We ran r2SCAN-D4//ωB97X-D3(BJ) on the reactant complex of the gas-phase protolysis Pt(MeCp)(CH3)F2 + HF → Pt(MeCp)F3 + CH4 (singlet) (remark: not checked against measurements) and found that its 298 K enthalpy referenced to the isolated reactants is -68.5 kJ mol⁻¹.

We ran PBE0-D3(BJ)//ωB97X-D3(BJ) on the reactant complex of the gas-phase ligand exchange Ti(CH3)Cl3 + Al(N(CH3)2)3 → Ti(N(CH3)2)(CH3)Cl2 + Al(N(CH3)2)2Cl (2S+1 = 1) (remark: not checked against measurements) and found that its 298 K enthalpy referenced to the isolated reactants is -84.2 kJ mol⁻¹.

When the product complex of the gas-phase abstraction Si(CH3)3(N(CH3)2) + O → Si(CH3)3(N(CH2)(CH3)) + OH (triplet) is calculated with r2SCAN-D4//ωB97X-D3(BJ) (remark: not checked against measurements), the 298 K enthalpy referenced to the isolated reactants is -104.0 kJ mol⁻¹.

We ran r2SCAN-D4//ωB97X-D3(BJ) on the reactant complex (RC) of the protolysis MoF₅(g) + HCOOH(g) → Mo(HCOO)F₄(g) + HF(g) (doublet state) (remark: not checked against measurements) and found that its 298 K enthalpy referenced to the isolated reactants is -116.3 kJ mol⁻¹.

When the reactant complex (RC) of the protolysis Hf(CH₃O)₃(NH₂)(g) + NH₃(g) → Hf(CH₃O)₂(NH₂)₂(g) + CH₃OH(g) (2S+1 = 1) is calculated with ωB97M-V//ωB97X-D3(BJ) (remark: not checked against measurements), the 298 K enthalpy referenced to the isolated reactants is -61.8 kJ mol⁻¹.

We ran r2SCAN-D4//ωB97X-D3(BJ) on the reactant complex of the gas-phase protolysis TaI5 + CH3CH2OH → Ta(CH3CH2O)I4 + HI (singlet) (remark: not checked against measurements) and found that its 298 K enthalpy referenced to the isolated reactants is -72.7 kJ mol⁻¹.

When an intermediate of the gas-phase ligand exchange TiHCpCl2 + BH3 → TiH2CpCl + BH2Cl (on the singlet surface, new bonds made with the old ones still present) is calculated with r2SCAN-D4//ωB97X-D3(BJ) (remark: not checked against measurements), the 298 K enthalpy referenced to the isolated reactants is -94.0 kJ mol⁻¹.

When the reactant complex of the gas-phase abstraction Rh(EtCp)(chd) + CH3 → Rh(cyclo[C(CHCH3)CHCHCHCH])(chd) + CH4 (doublet; chd: 1,3-cyclohexadiene) is calculated with r2SCAN-D4//ωB97X-D3(BJ) (remark: not checked against measurements), the 298 K enthalpy referenced to the isolated reactants is -5.4 kJ mol⁻¹.

We ran ωB97M-V//ωB97X-D3(BJ) on the reactant complex of the gas-phase protolysis Pt(CH3)2(cod) + CH3CH(CH3)OH → Pt(CH3CH(CH3)O)(CH3)(cod) + CH4 (singlet; cod: 1,5-cyclooctadiene) (remark: not checked against measurements) and found that its 298 K enthalpy referenced to the isolated reactants is -30.6 kJ mol⁻¹.

We ran ωB97M-V//ωB97X-D3(BJ) on the reactant complex of the gas-phase protolysis Ir(acac)(cod) + HCOOH → Ir(HCOO)(cod) + Hacac (singlet; Hacac: acetylacetone (enol), acac: acetylacetonate, cod: 1,5-cyclooctadiene) (remark: not checked against measurements) and found that its 298 K enthalpy referenced to the isolated reactants is -36.3 kJ mol⁻¹.

We ran r2SCAN-D4//ωB97X-D3(BJ) on the reactant complex (RC) of the protolysis Al(CH₃)ClF(g) + HF(g) → AlClF₂(g) + CH₄(g) (2S+1 = 1) (remark: not checked against measurements) and found that its 298 K enthalpy referenced to the isolated reactants is -57.6 kJ mol⁻¹.

When the reactant complex of the gas-phase protolysis ScCp2Cl + N2H4 → Sc(NH2NH)CpCl + CpH (2S+1 = 1) is calculated with PW6B95-D3(BJ)//ωB97X-D3(BJ) (remark: not checked against measurements), the 298 K enthalpy referenced to the isolated reactants is -104.2 kJ mol⁻¹.

When an intermediate of the gas-phase ligand exchange NbBr5 + BCl3 → NbBr4Cl + BBrCl2 (singlet, with both the old and the new bonds) is calculated with PBE0-D3(BJ)//ωB97X-D3(BJ) (remark: not checked against measurements), the 298 K enthalpy referenced to the isolated reactants is 0.5 kJ mol⁻¹.

When the precursor complex in the gas-phase ligand metathesis of Hf(C₂H₅)₂F₂ with Zn(C₂H₅)₂ giving Hf(C₂H₅)₃F and Zn(C₂H₅)F (2S+1 = 1) is calculated with PW6B95-D3(BJ)//ωB97X-D3(BJ) (remark: not checked against measurements), the 298 K enthalpy referenced to the isolated reactants is -31.0 kJ mol⁻¹.

When the reactant complex of the gas-phase oxidative addition RhCl3 + HF → RhHCl3F (singlet) is calculated with PBE0-D3(BJ)//ωB97X-D3(BJ) (remark: not checked against measurements; a ground state's spin is unsure), the 298 K enthalpy referenced to the isolated reactants is -40.4 kJ mol⁻¹.

When the product complex of the gas-phase reaction Hf(N(CH3)2)3Cp + HOSiH2OSiH2OH → Hf(OSiH2OSiH2OH)(N(CH3)2)2Cp + HN(CH3)2 (singlet; path: direct proton transfer from the second OH; second reactant: a molecular model of a pair of neighbouring silanols; surface modeled: silica) is calculated with ωB97M-V//ωB97X-D3(BJ) (remark: not checked against measurements), the 298 K enthalpy referenced to the isolated reactants is -183.7 kJ mol⁻¹.

When the reactant complex of the gas-phase oxidative addition Cu(acac) + H2O → CuH(acac)(OH) (singlet; acac: acetylacetonate) is calculated with ωB97M-V//ωB97X-D3(BJ) (remark: not checked against measurements), the 298 K enthalpy referenced to the isolated reactants is -65.0 kJ mol⁻¹.

We ran ωB97M-V//ωB97X-D3(BJ) on an intermediate in the gas-phase ligand metathesis NbF₅ + In(CH₃)₃ → Nb(CH₃)F₄ + In(CH₃)₂F (on the singlet surface, new bonds made with the old ones still present) (remark: not checked against measurements) and found that its 298 K enthalpy referenced to the isolated reactants is -60.0 kJ mol⁻¹.

We ran r2SCAN-D4//ωB97X-D3(BJ) on the gas-phase pre-insertion complex of HfI₄ and SiHCl leading to Hf(SiHClI)I₃ (2S+1 = 1) (remark: not checked against measurements) and found that its 298 K enthalpy referenced to the isolated reactants is -83.8 kJ mol⁻¹.

We ran r2SCAN-D4//ωB97X-D3(BJ) on the reactant complex (RC) of the protolysis WBr₅(g) + CH₃OH(g) → W(CH₃O)Br₄(g) + HBr(g) (doublet state) (remark: not checked against measurements; strong spin-orbit coupling is left out) and found that its 298 K enthalpy referenced to the isolated reactants is -70.2 kJ mol⁻¹.

When the reactant complex of the gas-phase ligand exchange Ga(CH3)3 + Si(CH3)3(N(CH3)2) → Ga(N(CH3)2)(CH3)2 + Si(CH3)4 (2S+1 = 1) is calculated with r2SCAN-D4//ωB97X-D3(BJ) (remark: not checked against measurements), the 298 K enthalpy referenced to the isolated reactants is -73.6 kJ mol⁻¹.

We ran ωB97M-V//ωB97X-D3(BJ) on the product complex of the gas-phase reaction CoCp2 + SiF(OSiH3)3 → CoCpF + Si(OSiH3)3(cyclo[CHCHCHCHCH]) (doublet; second reactant: a molecular model of a fluoride; surface modeled: silica) (remark: not checked against measurements) and found that its 298 K enthalpy referenced to the isolated reactants is 130.4 kJ mol⁻¹.

We ran r2SCAN-D4//ωB97X-D3(BJ) on the precursor complex in the gas-phase ligand metathesis of RhCl(PF₃)₂ with SiH(CH₃)₃ giving RhH(PF₃)₂ and SiCl(CH₃)₃ (2S+1 = 1) (remark: not checked against measurements) and found that its 298 K enthalpy referenced to the isolated reactants is -100.1 kJ mol⁻¹.

We ran ωB97M-V//ωB97X-D3(BJ) on the encounter complex of Ru(CH₂CHCHCH₂)(CO)₂ and H₂O en route to the oxidative-addition product RuH(CH₂CHCHCH₂)(OH)(CO)₂ in the gas phase (2S+1 = 1) (remark: not checked against measurements) and found that its 298 K enthalpy referenced to the isolated reactants is -55.5 kJ mol⁻¹.